Calculated properties

When Zn4B6O12Se (I-43m, No. 217) is calculated with hybrid DFT (HSE06), the ΔHf is -2.18 eV per atom.
We ran r2SCAN+U on PbMnGeO5 (Pbam, No. 55) and found that its ΔHf is -1.71 eV per atom.
When BaY2Au2ZnSb4 (I-42d, No. 122) is calculated with DFT (r2SCAN), the ΔHf is -0.82 eV per atom.
We ran r2SCAN+rVV10 on GeSiTe3 (P-3, No. 147) and found that its ΔHf is -0.05 eV per atom.